Crystal & System & Functional & Remark & Bader effective charge of tin in the ground state [e] & Bader atomic charge q(Sn) in the core-hole final state, hole charge counted [e] & Adsorbate Bader electron gain in the core-hole state (overstates charge transfer) \\
\hline
bare NiSi(010), in the setting Pnma, whose b is the shortest axis & Sn atom (bonded to 4 N, and to Si and Ni of the surface) of intact adsorbed Sn(NMe2)4, coverage 0.44 per nm² & r²SCAN on r²SCAN+rVV10 geometries & the thin slab distorts; the surface is metastable, as it has a lower form; at best metastable, as a reacted form is lower & 1.71 & 1.72 & 0.87 \\